Computed values

- NiSi(100) [Pnma], MnP-type structure, axes b < a < c, 15.3 Å slab, cut between atomic planes 0.87 Å apart, with Ni outermost on one side and Si on the other, reconstructed in a cell of 5.56 × 6.69 Å, on the side cut with Ni outermost, for the Ni atom 0.50 Å below the outermost atom: r2SCAN (remark: r2SCAN probably overstates the clean faces' magnetism) Bader charge -0.35 e, shortest Ni-Si distance 2.204 Å
- NH2/NH3-terminated AlN(0001) (75%/25% of top-layer Al sites) after N-H* + MoCl5 → N-MoCl4* + HCl, H2 adsorbed, 1.00 nm² supercell, gas pressure 10 Pa: transition-state theory on rev-vdW-DF2//r2SCAN+rVV10 (remark: not checked against measurements; the polar slab has an unscreened field; the precursor's own reaction is doubtful) log10 of the equilibrium fractional coverage by the intact molecule, ignoring reactions (250 °C) -7.7
- splitting of chemisorbed SiClI into adsorbed SiCl and an iodine adatom on Si-terminated WSi2(112) with the tetragonal structure: optB88-vdW//rev-vdW-DF2 (remark: not checked against measurements) reaction energy (each species adsorbed separately) -0.26 eV
- AlI3 adsorbed on the Mo(111) surface: detailed balance with unit sticking on optB88-vdW//rev-vdW-DF2 (remark: the same calculation in rev-vdW-DF2 missed its lab check on binding energies) log10 of the desorption rate constant in s⁻¹ (200 °C) -30.5, log10 of the desorption rate constant in s⁻¹ (300 °C) -22.2, log10 of the desorption rate constant in s⁻¹ (400 °C) -16.4
- gaseous V(OH)⁻, anion of: hydroxovanadium: ωB97M-V//ωB97X-D3(BJ) ground-state spin multiplicity 4
- gaseous TeF4, name: tellurium tetrafluoride: ωB97M-V//ωB97X-D3(BJ) (remark: not checked against measurements) vertical ionization energy 12.72 eV, adiabatic ionization energy 12.20 eV, vertical electron affinity 0.83 eV, anion vertical detachment energy 4.26 eV
- amorphous In-Ga-Zn oxide (In:Ga:Zn = 1:4:1), Ga atom (neighbours O at 1.89, 1.90 and 1.90 Å; H at 1.88 Å; nearest metal Zn at 3.00 Å; 1.66 Å from the defect) with the most spin in its sphere at an O vacancy holding one H (charge 0; as H on metal; the missing O was bonded to 2 Ga and 1 Zn; nearest metals Ga at 1.7 Å, Ga at 2.0 Å, Zn at 2.2 Å, Ga at 3.3 Å and Ga at 3.3 Å): HSE06 on r2SCAN geometries (remark: not checked against measurements; a learned potential made the glass; it may ionize in a larger cell; this method's Ga and In couplings were 30 to 70% too small in two measured radicals; the isotropic part lacks core polarization; this form is never the stable one in HSE06) isotropic ⁶⁹Ga hyperfine coupling 2620 MHz, principal ⁶⁹Ga hyperfine value (smallest in size) 2570 MHz, principal ⁶⁹Ga hyperfine value (middle in size) 2576 MHz, principal ⁶⁹Ga hyperfine value (largest in size) 2715 MHz
- bare (111)-oriented copper surface, surface Cu atom (bonded to 9 Cu, and to C of the adsorbate; 0.2 Å above the adsorbate-free surface's top heavy atom; one of 2 alike) beside intact adsorbed MgCp2, adsorbate coverage of 1.14 per nm²: PBEsol ΔSCF on r2SCAN+rVV10 geometries (remark: its lab check passed, but had no case like this; partly dissociated, with a bond stretched by over 18%; at best metastable, as a reacted form is lower) core-level Cu 2p3/2 binding energy (from the Fermi level, calibrated to one measured line) 932.57 eV, core-level Cu 2p3/2 binding-energy shift (relative to the substrate's own line) -0.24 eV